Computed values

Formula  Space group  Functional  Result
Ag2Au2Zn7  C2/m  DFT (r2SCAN)  electric field gradient Vzz at Ag 1.87 ×10²¹ V/m²; silver electric field gradient (EFG) asymmetry parameter 0.45
Tl2SnCl6  Fm-3m  r2SCAN+rVV10  electric field gradient Vzz at Tl 0.00 ×10²¹ V/m²; electric field gradient Vzz at Sn 0.00 ×10²¹ V/m²; electric field gradient Vzz at Cl 14.8 ×10²¹ V/m²; chlorine electric field gradient (EFG) asymmetry parameter 0.00; unsigned quadrupole coupling constant (QCC) of Cl 29.1 MHz; highest nuclear quadrupole resonance frequency of chlorine 14.6 MHz
Ca2Pd4GaSb3  P-4m2  DFT (r2SCAN)  electric field gradient Vzz at Ca 0.78 ×10²¹ V/m²; calcium electric field gradient (EFG) asymmetry parameter 0.76; unsigned quadrupole coupling constant (QCC) of Ca 0.770 MHz; highest nuclear quadrupole resonance frequency of calcium 0.155 MHz; electric field gradient Vzz at Ga -4.53 ×10²¹ V/m²; gallium electric field gradient (EFG) asymmetry parameter 0.00
Li2PbCl4  I-42d  DFT (r2SCAN)  electric field gradient Vzz at Li -0.077 ×10²¹ V/m²; lithium electric field gradient (EFG) asymmetry parameter 0.85; unsigned quadrupole coupling constant (QCC) of Li 0.075 MHz; highest nuclear quadrupole resonance frequency of lithium 0.042 MHz; electric field gradient Vzz at Pb 18.4 ×10²¹ V/m²; lead electric field gradient (EFG) asymmetry parameter 0.00
CaRuO4F  C2/m  DFT (r2SCAN)  electric field gradient Vzz at Ca -2.39 ×10²¹ V/m²; calcium electric field gradient (EFG) asymmetry parameter 0.49; unsigned quadrupole coupling constant (QCC) of Ca 2.36 MHz; highest nuclear quadrupole resonance frequency of calcium 0.493 MHz; electric field gradient Vzz at Ru -14.3 ×10²¹ V/m²; ruthenium electric field gradient (EFG) asymmetry parameter 0.12
GeVTe6  C2/m  r2SCAN+rVV10  electric field gradient Vzz at Ge -11.1 ×10²¹ V/m²; germanium electric field gradient (EFG) asymmetry parameter 0.10; unsigned quadrupole coupling constant (QCC) of Ge 52.6 MHz; highest nuclear quadrupole resonance frequency of germanium 8.76 MHz; electric field gradient Vzz at V 2.46 ×10²¹ V/m²; vanadium electric field gradient (EFG) asymmetry parameter 0.40
Ga2Al2GeO8  C2/m  DFT (r2SCAN)  electric field gradient Vzz at Ga 1.66 ×10²¹ V/m²; gallium electric field gradient (EFG) asymmetry parameter 0.35; unsigned quadrupole coupling constant (QCC) of Ga 6.87 MHz; highest nuclear quadrupole resonance frequency of gallium 3.50 MHz; electric field gradient Vzz at Al -0.80 ×10²¹ V/m²; aluminum electric field gradient (EFG) asymmetry parameter 0.72
Li13P4N10Cl3  Fm-3m  DFT (r2SCAN)  electric field gradient Vzz at P -5.62 ×10²¹ V/m²; phosphorus electric field gradient (EFG) asymmetry parameter 0.00; electric field gradient Vzz at Cl -3.51 ×10²¹ V/m²; chlorine electric field gradient (EFG) asymmetry parameter 0.00; unsigned quadrupole coupling constant (QCC) of Cl 6.94 MHz; highest nuclear quadrupole resonance frequency of chlorine 3.47 MHz
CuGaAl6  P4/mmm  DFT (r2SCAN)  electric field gradient Vzz at Cu 0.12 ×10²¹ V/m²; copper electric field gradient (EFG) asymmetry parameter 0.00; unsigned quadrupole coupling constant (QCC) of Cu 0.659 MHz; highest nuclear quadrupole resonance frequency of copper 0.329 MHz
Ti3VAl2C2  P3m1  DFT (r2SCAN)  electric field gradient Vzz at V -0.73 ×10²¹ V/m²; vanadium electric field gradient (EFG) asymmetry parameter 0.00; unsigned quadrupole coupling constant (QCC) of V 0.917 MHz; highest nuclear quadrupole resonance frequency of vanadium 0.196 MHz
CaLaCoFeO6  Pc  r2SCAN+U  electric field gradient Vzz at Fe -0.21 ×10²¹ V/m²; iron electric field gradient (EFG) asymmetry parameter 0.62
Zn2Ga  Fd-3m  DFT (r2SCAN)  electric field gradient Vzz at Zn -3.53 ×10²¹ V/m²; zinc electric field gradient (EFG) asymmetry parameter 0.00; unsigned quadrupole coupling constant (QCC) of Zn 10.4 MHz; highest nuclear quadrupole resonance frequency of zinc 3.13 MHz; electric field gradient Vzz at Ga 0.00 ×10²¹ V/m²